amorphous In-Ga-Zn oxide (In:Ga:Zn = 1:1:2), O atom (bonded to 1 Ga and 2 Zn; 3.94 Å from the defect) at an O vacancy holding one H (charge +1; as H on metal; the missing O was bonded to 1 In, 1 Ga and 1 Zn; nearest metals Ga at 1.6 Å, In at 2.1 Å, Zn at 2.4 Å, Zn at 3.2 Å and Zn at 3.3 Å)
functional: DFT-r2SCAN
remark: such values missed their lab check; a learned potential made the glass
¹⁷O C_Q: 4.35 MHz
quadrupolar asymmetry: 0.15

gas-phase reaction CH3OH → HCHO + H2
functional: rev-vdW-DF2//PBE0-D3(BJ)
remark: not checked against measurements
ΔH_rxn at 298 K: 80.7 kJ mol⁻¹

ZnGaInO4 (space group P2/m), aluminum incorporated on the gallium sublattice next to silicon incorporated on the gallium sublattice (Al(Ga)–Si(Ga)), Ga and Zn ordered in rows, charge +1, atom: Si with 4 O at 1.63 to 1.67 Å, part of the defect
functional: DFT-r2SCAN
QTAIM atomic charge of Si in the ground state: 3.20 e

dissociative electron attachment to gas-phase CFBr2 yielding Br⁻ and CFBr
functional: B2GP-PLYP-D3(BJ)//ωB97X-D3(BJ)
remark: not checked against measurements
thermochemical reaction threshold ΔE(0 K): -1.27 eV

a-HfO2 (6.7 OH/nm²), reaction O-H* + SiH3Me → O-SiH2Me* + H2 (SiH3Me = methylsilane), 1.19 nm² surface unit cell, gas-phase pressure of 10 Pa
functional: transition-state theory on HSE06-D3(BJ)//r2SCAN+rVV10
remark: r2SCAN+rVV10 missed its lab check on sticking probabilities; one patch of a glass that a learned potential made; other bonds change too
Arrhenius Ea of the reaction from the adsorbed state at 250 °C: 0.74 eV
log10 of the first-order rate constant for reaction of the adsorbed species, in s⁻¹, at 250 °C: 3.9
log10 of the rate constant of the reverse reaction in s⁻¹ at 250 °C: 1.5
log10 γ (γ = reaction probability per collision) at 250 °C: -5.7

CH3CH2OH* → CH3CHOH* + H* on Rh(111) precovered with 6.0 Cl/nm², in-plane cell area 1.01 nm²
functional: rev-vdW-DF2
breaking C-H bond distance at the TS: 1.58 Å
ν_imag of the transition state (magnitude, slab frozen): 860 cm⁻¹
net charge on the adsorbate at the saddle point (Bader partitioning): 0.11 e
zero-point energy correction to the forward activation energy: -0.18 eV

amorphous phase of In-Ga-Zn-O with 3:1:2 cation stoichiometry, O atom (neighbours Ga at 1.89 Å (which has 5 O), In at 2.14 Å (6 O), In at 2.21 Å (6 O), In at 2.37 Å (5 O)), quenched sample no. 7, free of defects
functional: LAK ΔSCF on r2SCAN geometries
remark: not checked against measurements; a learned potential made the glass
ΔBE(O 1s) relative to the O mean in the defect-free film: -0.22 eV

NbAs (space group I41md), unsupported (100) film with a thickness of 0.69 nm, made, 4 atomic planes, ordered array of 2.4 H adatoms per nm² on the upper surface, at 300 K, current flow in the [010] direction, resolved by projecting onto atom-centered spheres
functional: DFT-r2SCAN
remark: a slightly lower magnetic state may exist
ballistic conductance fraction on the H adatoms: 0.1 %
layer-resolved ballistic conductance fraction (layer 1 from the top, mixed Nb–As plane): 23.4 %
layer-resolved ballistic conductance fraction (layer 2 from the top, mixed Nb–As plane): 22.9 %
layer-resolved ballistic conductance fraction (layer 3 from the top, mixed Nb–As plane): 22.6 %
layer-resolved ballistic conductance fraction (layer 4 from the top, mixed Nb–As plane): 31.1 %

Ga5Zr3 (space group Cmcm), r2SCAN-optimized geometry with lattice parameters b < a < c
functional: r2SCAN+SOC
G/A (ballistic) across (001): 0.345 ×10¹⁵ S/m²
G/A (ballistic) across (100): 0.310 ×10¹⁵ S/m²
G/A (ballistic) across (010): 0.308 ×10¹⁵ S/m²
G/A (ballistic) across (110): 0.310 ×10¹⁵ S/m²
G/A (ballistic) across (101): 0.330 ×10¹⁵ S/m²
G/A (ballistic) across (011): 0.330 ×10¹⁵ S/m²

bixbyite In2O3 (space group Ia-3), Ga migration by the interstitial mechanism, path: the lowest for long-range travel, charge +3
functional: DFT-r2SCAN
remark: a rival form or path lies close; not checked against measurements
lowest principal value of the migration dipole tensor, P_saddle − ⟨P_ground⟩ with the ground state averaged over its orientations (positive when it dilates the lattice): -13.0 eV
ΔP2 (ΔP1 ≤ ΔP2 ≤ ΔP3), principal values of the saddle-point elastic dipole minus the orientation-averaged ground-state dipole, positive = expansive: -0.2 eV
largest eigenvalue of ΔPij = Pij(saddle) − ⟨Pij(ground state)⟩ averaged over orientations (positive for lattice expansion): 1.8 eV

TiN(111), with a full layer of O in the places of the next N, and H on one O in three, reaction OH* + H2 → H* + H2O, 0.93 nm² cell
functional: r2SCAN+rVV10
ΔE_ZPE of the transition state with respect to the isolated reactants: 0.14 eV

H-terminated Si(110) (one H per surface Si atom), etch step H2O2(g) → H2O (near the surface, with no covalent bond to it) + O (on the site's own Si and its neighbour Si), with the surface's Si-Si (the named bond) parted (the first reaction of H2O2 near the Si-Si chain bond of (*Si)(*SiH)SiF2; once the site has reacted with 1 HF), simulation cell of 1.25 nm²
functional: r2SCAN+rVV10
remark: not checked against measurements
adsorption energy E_ads before reaction (negative = exothermic): -0.36 eV
product energy relative to the separated reactants: -5.62 eV